Computed values

| Crystal | System | Method | Remark | in vacuo electronic energy contribution to the free energy of activation at 25 °C [kJ/mol] | Implicit solvation contribution to the free energy barrier at 25 °C [kJ/mol] | ZPE correction to the activation free energy at 25 °C [kJ/mol] | Thermal enthalpy term ΔH‡_therm of the Gibbs energy of activation at 25 °C [kJ/mol] | Entropic contribution (−TΔS‡) to the Gibbs free energy of activation at 25 °C [kJ/mol] |
|---|---|---|---|---|---|---|---|---|
| aqueous cleavage of the Hf-O bond of Hf(OH)3-OTi(OH)3 (a cluster model of doped or mixed HfO2) by OH⁻ | 3 further explicit waters, etchant at 1 mol/L, hydrolysis | ωB97M-V/SMD//B3LYP-D4 | this method missed its lab check; the metal has fewer neighbors than in many solids, so may react far more easily than its film; the metal may hold too few waters; ωB97M-V's barriers on metals are below measured ones; forms with a further bridge, which can be much lower, were left out | 75.6 | -19.1 | 7.1 | -5.0 | 11.0 |
| hydrolytic cleavage of the Ge–O bond in a Ge(OH)3-OSiH3 cluster representing the oxide of SiGe in water | 3 further explicit waters, in pure water, associative path | ωB97M-V/SMD//B3LYP-D4 | this method missed its lab check | -31.1 | 14.7 | 13.7 | -6.2 | 60.7 |